- trigonal Rh2In3 intermetallic (P-3m1, No. 164): r2SCAN meta-GGA formation energy -0.5 eV per atom
- trirutile CuTa2O6: r2SCAN meta-GGA volume 11 Å³ per atom
- ReAl (P4/nmm): r2SCAN meta-GGA bulk modulus 238 GPa
- orthorhombic barium gallium oxide Ba2Ga2O5 (Pbca, No. 61): r2SCAN meta-GGA magnetic moment 0.0 μB per atom
- monoclinic Ni5O4(AsO4)2 (C2/m, No. 12): r2SCAN meta-GGA shear modulus 63 GPa, Young's modulus 161 GPa
- MgCdSeS (P3m1): strained cells' stresses (r²SCAN+rVV10) longitudinal modulus, as AMSET was given it 78 GPa
- Mn5Fe2 (C2/c), (010) surface: r2SCAN meta-GGA surface energy 2.0 J/m²
- orthorhombic iron boride FeB2 (Pnma, No. 62): Boltzmann equation in r²SCAN share of the lattice thermal conductivity that is tunnelling between modes at 300 K by the Boltzmann equation in r2SCAN 0.40 %, ratio of the best direction's lattice thermal conductivity to the worst's at 300 K by the Boltzmann equation in r2SCAN 1.13, lattice thermal conductivity in its worst direction at 300 K by the Boltzmann equation in r2SCAN 50.64 W/(m K), mean width of the phonons, as a share of their frequency, at 300 K by the Boltzmann equation in r2SCAN 0.40 %, mean lattice thermal conductivity at 300 K by the Boltzmann equation in r2SCAN 53.10 W/(m K), mean lattice thermal conductivity in r2SCAN at 300 K in grains of 50 nm 21.0 W/(m K)
- orthorhombic SmCrO3: r²SCAN+U density 7.34 g/cm³, energy above competing phases -99 meV/atom; vs experimental value: density 7.352 g/cm³ (perovskite, from unit-cell volume)
- MgHgSe2 (I-42d), temperature: 300: r2SCAN meta-GGA lattice thermal conductivity in its best direction at 300 K by the Boltzmann equation in r2SCAN 0.83 W/(m K), mean lattice thermal conductivity with one isotope of each element at 300 K by the Boltzmann equation in r2SCAN 0.76 W/(m K), share of the heat-carrying phonons' scattering that is by four-phonon collisions in r2SCAN at 300 K 35.8 %, free path beyond which half of the heat is carried at 300 K by the Boltzmann equation in r2SCAN 23.5 nm, lattice thermal conductivity along a at 300 K by the Boltzmann equation in r2SCAN 0.71 W/(m K), lattice thermal conductivity along b at 300 K by the Boltzmann equation in r2SCAN 0.71 W/(m K)
- LuWO4 (P-1): r²SCAN+U+rVV10 shear modulus 66 GPa, Young's modulus 174 GPa
- tetragonal RbLaSi(CN2)4 (I-4, No. 82): DD-RSH-CAM with spin-orbit coupling calculated band gap 7.5 eV
- rhombohedral magnesium indium nitride MgIn2N2 (R-3m, No. 166): r2SCAN meta-GGA formation energy -0.3 eV per atom
- monoclinic yttrium aluminum selenide YAlSe3 (P21/c, No. 14), temperature: 300, grain: 20: Boltzmann equation in r²SCAN mean lattice thermal conductivity at 300 K by the Boltzmann equation in r2SCAN 0.90 W/(m K), lattice thermal conductivity in its worst direction at 300 K by the Boltzmann equation in r2SCAN 0.83 W/(m K), ratio of the best direction's lattice thermal conductivity to the worst's at 300 K by the Boltzmann equation in r2SCAN 1.14, mean width of the phonons, as a share of their frequency, at 300 K by the Boltzmann equation in r2SCAN 2.23 %, share of the lattice thermal conductivity that is tunnelling between modes at 300 K by the Boltzmann equation in r2SCAN 29.52 %, mean lattice thermal conductivity in r2SCAN at 300 K in grains of 20 nm 0.622 W/(m K)
- monoclinic Sc2GeTe4 (C2/m, No. 12): MPB, on r²SCAN with the gap of HSE06 (remark: the shortest wavelength that was tried) shortest wavelength at which a waveguide's dispersion is anomalous 1632 nm
- NaNdMo2O8 (I-4): at 0 K, r²SCAN largest clamped Pockels coefficient r 2.68 pm/V, largest clamped n³r over the permittivity along the field 1.83 pm/V, clamped n³r in the best direction 20.1 pm/V
- Mn2AlCr3Se8 (R-3m): r2SCAN meta-GGA bulk modulus 74 GPa
- ZrSn2 (Fddd): vdW-DF-cx density 8.16 g/cm³, energy above competing phases -100 meV/atom, states at Fermi level 0.37 per eV per atom
- rhombohedral aluminum vanadium oxide AlVO3 (R-3, No. 148): r²SCAN+U, with HSE06's ε∞ highest vibration at Γ, with the longitudinal shift 821 cm⁻¹, static birefringence 0.405
- rhombohedral Pt2Te2Se (R-3m, No. 166): r2SCAN meta-GGA density 9.94 g/cm³, energy above competing phases 23 meV/atom, cohesive energy 4.09 eV/atom, states at Fermi level 0.27 per eV per atom
- HgZnS2 (R3m): r²SCAN+rVV10 lattice thermal conductivity along a at 300 K by the Boltzmann equation in r2SCAN 1.82 W/(m K), lattice thermal conductivity along b at 300 K by the Boltzmann equation in r2SCAN 1.82 W/(m K), lattice thermal conductivity along c at 300 K by the Boltzmann equation in r2SCAN 0.88 W/(m K), free path beyond which half of the heat is carried at 300 K by the Boltzmann equation in r2SCAN 7.0 nm, mean lattice thermal conductivity with one isotope of each element at 300 K by the Boltzmann equation in r2SCAN 1.53 W/(m K), share of the heat-carrying phonons' scattering that is by four-phonon collisions at 300 K by the Boltzmann equation in r2SCAN 32.5 %
- tetragonal MgZr3Zn4 intermetallic (I4/mmm, No. 139): isotropic Eliashberg theory in r²SCAN superconducting temperature by isotropic Eliashberg theory in r2SCAN 0.0 K
- monoclinic Ag2CdGeTe2Se2 (C2, No. 5): r2SCAN meta-GGA volume 29 Å³ per atom
- rhombohedral gallium aluminum antimonide GaAlSb2 (R3m, No. 160): GLLB-SC calculated band gap in GLLB-SC 0.72 eV